GGA-PBEsol predicts that RuWTi$_{2}$ (Fm-3m, no. 225) has an E$_{form}$ of -0.29 eV per atom.

mBEEF gives wurtzite BeSe (-1.5% (11-20) biaxial strain) a computed band gap of 3.77 eV. As measured, unstrained BeSe (adamantine, F-43m) has a band gap of 4.3 eV (300 K).